DFT results

## copper dialuminide (CuAl₂) in No. 140, Mo(Cu) center, element-rich limits at μi = μi(pure element) or where a vacancy formation energy reaches zero, other compounds neglected
r2SCAN results
remark: not checked against measurements
solution energy (Cu-rich, Mo from bulk Mo): 1.36 eV
solution energy (Al-rich, Mo from bulk Mo): 0.88 eV

## 4H-silicon carbide, (Cᵢ–Al(Si)) defect complex, 4H polytype, charge -1, Cs symmetry, local vibrational mode: the 2nd highest of 2, in a phonon gap
r2SCAN results
remark: its lab check passed, but had no case like this
harmonic wavenumber: 661 cm-1
harmonic wavenumber (¹³C in place of ¹²C at the defect's C): 657 cm-1

## amorphous Al₂O₃ with 7.2×10¹⁴ OH/cm², reaction O-[C2H6ClSi]* + MoCl5 → O-MoCl4* + [C2H6ClSi]Cl at a full inhibitor layer of dichlorodimethylsilane (bound by SiMe2Cl2 + H* → SiC2H6Cl* + HCl; 3.6 per nm²), 1.11 nm² surface unit cell, gas-phase pressure of 10 Pa
transition-state theory on optB88-vdW//r2SCAN+rVV10 results
remark: not checked against measurements; from a constrained structure, not a true saddle; one patch of a glass that a learned potential made; the slab has a lower form; with estimated vibrations
Arrhenius activation energy of the reaction from the adsorbed state (400 °C): 3.35 eV
log10 of the rate constant of the reaction from the adsorbed state in s⁻¹ (400 °C): -14.8
log10 of the reaction probability per collision (400 °C): -27.4

## oxidation of the Si–H bond in SiHF₂-H by peracetic acid in aqueous solution, 3 additional explicit water molecules, 1 M etchant, stepwise oxidation
B3LYP-D4/C-PCM results
remark: this method missed its lab check
Gibbs energy rise at 25 °C (between the two points that set ωB97M-V's barrier): 55.5 kJ/mol